DFT results

According to PBE, rhombohedral ScBi2FeO6 (R3) has an energy of formation of -1.77 eV/atom.